According to ωB97M-V//ωB97X-D3(BJ), the gas-phase dissociative ionization e⁻ + WOCl4(OH2) → WOCl3(OH2) + Cl⁺ + 2 e⁻ (remark: not checked against measurements) has a 0 K thermochemical limit for the reaction of 15.43 eV.